At the r2SCAN meta-GGA level, SmFeSi (P4/nmm) shows a reflectance at a wavelength of 450 nm of 42 %, a reflectance at a wavelength of 550 nm of 43 %, a reflectance at a wavelength of 633 nm of 48 % and a reflectance at a wavelength of 650 nm of 48 %. At the r2SCAN meta-GGA level, rhombohedral C3 N1 S4 Sc8 (#166) shows a reflectance at a wavelength of 450 nm of 34 %, a reflectance at a wavelength of 550 nm of 36 %, a reflectance at a wavelength of 633 nm of 35 % and a reflectance at a wavelength of 650 nm of 34 %. At the r2SCAN meta-GGA level, tetragonal In8 La2 Ni1 (#123) shows a reflectance at a wavelength of 450 nm of 65 %, a reflectance at a wavelength of 550 nm of 69 %, a reflectance at a wavelength of 633 nm of 67 % and a reflectance at a wavelength of 650 nm of 67 %. According to r2SCAN meta-GGA, Ag8In2Ga (C2/m) has a reflectance at a wavelength of 450 nm of 70 %, a reflectance at a wavelength of 550 nm of 75 %, a reflectance at a wavelength of 633 nm of 77 % and a reflectance at a wavelength of 650 nm of 77 %. At the r2SCAN meta-GGA level, Mn2Ni3Ga (P-3m1) shows a reflectance at a wavelength of 450 nm of 39 %, a reflectance at a wavelength of 550 nm of 45 %, a reflectance at a wavelength of 633 nm of 48 % and a reflectance at a wavelength of 650 nm of 48 %. At the r2SCAN meta-GGA level, orthorhombic Rh3 Y4 Zn1 (#47) shows a reflectance at a wavelength of 450 nm of 37 %, a reflectance at a wavelength of 550 nm of 46 %, a reflectance at a wavelength of 633 nm of 59 % and a reflectance at a wavelength of 650 nm of 60 %. According to r2SCAN meta-GGA, hexagonal In1 Pt1 Y1 (#189) has a reflectance at a wavelength of 450 nm of 51 %, a reflectance at a wavelength of 550 nm of 49 %, a reflectance at a wavelength of 633 nm of 48 % and a reflectance at a wavelength of 650 nm of 48 %. At the r2SCAN meta-GGA level, orthorhombic B4 Hf1 Nb3 (#25) shows a reflectance at a wavelength of 450 nm of 45 %, a reflectance at a wavelength of 550 nm of 48 %, a reflectance at a wavelength of 633 nm of 51 % and a reflectance at a wavelength of 650 nm of 52 %. At the r2SCAN meta-GGA level, monoclinic Mg3 Ni2 Y2 (#12) shows a reflectance at a wavelength of 450 nm of 58 %, a reflectance at a wavelength of 550 nm of 53 %, a reflectance at a wavelength of 633 nm of 60 % and a reflectance at a wavelength of 650 nm of 61 %. At the r2SCAN meta-GGA level, tetragonal Mn2 Nd1 Si2 (#139) shows a reflectance at a wavelength of 450 nm of 47 %, a reflectance at a wavelength of 550 nm of 51 %, a reflectance at a wavelength of 633 nm of 45 % and a reflectance at a wavelength of 650 nm of 45 %. According to r2SCAN+rVV10, rhombohedral As2 Pb2 Sr1 (#166) has a reflectance at a wavelength of 450 nm of 48 %, a reflectance at a wavelength of 550 nm of 44 %, a reflectance at a wavelength of 633 nm of 43 % and a reflectance at a wavelength of 650 nm of 42 %. At the r2SCAN+rVV10 level, tetragonal Bi3 La1 (#139) shows a reflectance at a wavelength of 450 nm of 58 %, a reflectance at a wavelength of 550 nm of 59 %, a reflectance at a wavelength of 633 nm of 66 % and a reflectance at a wavelength of 650 nm of 67 %. According to r2SCAN meta-GGA, Tl6SeO12 (R-3) has a reflectance at a wavelength of 450 nm of 20 %, a reflectance at a wavelength of 550 nm of 20 %, a reflectance at a wavelength of 633 nm of 20 % and a reflectance at a wavelength of 650 nm of 20 %. According to r2SCAN+rVV10, trigonal La1 Pt1 Sb1 (#156) has a reflectance at a wavelength of 450 nm of 44 %, a reflectance at a wavelength of 550 nm of 41 %, a reflectance at a wavelength of 633 nm of 39 % and a reflectance at a wavelength of 650 nm of 40 %. According to r2SCAN+rVV10, orthorhombic Ba3 I2 P3 (#62) has a reflectance at a wavelength of 450 nm of 23 %, a reflectance at a wavelength of 550 nm of 20 %, a reflectance at a wavelength of 633 nm of 17 % and a reflectance at a wavelength of 650 nm of 17 %. According to r2SCAN meta-GGA, tetragonal Ag1 Y4 Zn3 (#123) has a reflectance at a wavelength of 450 nm of 45 %, a reflectance at a wavelength of 550 nm of 47 %, a reflectance at a wavelength of 633 nm of 50 % and a reflectance at a wavelength of 650 nm of 50 %. According to r2SCAN meta-GGA, Sc6MoBi2 (P-62m) has a reflectance at a wavelength of 450 nm of 45 %, a reflectance at a wavelength of 550 nm of 43 %, a reflectance at a wavelength of 633 nm of 53 % and a reflectance at a wavelength of 650 nm of 54 %. At the r2SCAN meta-GGA level, tetragonal Pu5 Ru3 (#140) shows a reflectance at a wavelength of 450 nm of 56 %, a reflectance at a wavelength of 550 nm of 59 %, a reflectance at a wavelength of 633 nm of 62 % and a reflectance at a wavelength of 650 nm of 62 %. At the r2SCAN meta-GGA level, hexagonal Ga2 Pu1 (#191) shows a reflectance at a wavelength of 450 nm of 44 %, a reflectance at a wavelength of 550 nm of 39 %, a reflectance at a wavelength of 633 nm of 47 % and a reflectance at a wavelength of 650 nm of 48 %. At the r2SCAN+rVV10 level, tetragonal Ba1 Mg1 P1 Ru1 (#129) shows a reflectance at a wavelength of 450 nm of 35 %, a reflectance at a wavelength of 550 nm of 41 %, a reflectance at a wavelength of 633 nm of 49 % and a reflectance at a wavelength of 650 nm of 49 %. According to r2SCAN meta-GGA, tetragonal As2 Ca1 Cu1 Pd1 (#119) has a reflectance at a wavelength of 450 nm of 42 %, a reflectance at a wavelength of 550 nm of 45 %, a reflectance at a wavelength of 633 nm of 48 % and a reflectance at a wavelength of 650 nm of 48 %. According to r2SCAN meta-GGA, orthorhombic elemental gallium (#63) has a reflectance at a wavelength of 450 nm of 85 %, a reflectance at a wavelength of 550 nm of 83 %, a reflectance at a wavelength of 633 nm of 80 % and a reflectance at a wavelength of 650 nm of 79 %. According to r2SCAN meta-GGA, orthorhombic Co1 Cr2 Ru1 (#47) has a reflectance at a wavelength of 450 nm of 60 %, a reflectance at a wavelength of 550 nm of 60 %, a reflectance at a wavelength of 633 nm of 60 % and a reflectance at a wavelength of 650 nm of 60 %. At the r2SCAN meta-GGA level, orthorhombic N1 Rh1 Zr3 (#63) shows a reflectance at a wavelength of 450 nm of 43 %, a reflectance at a wavelength of 550 nm of 50 %, a reflectance at a wavelength of 633 nm of 56 % and a reflectance at a wavelength of 650 nm of 57 %.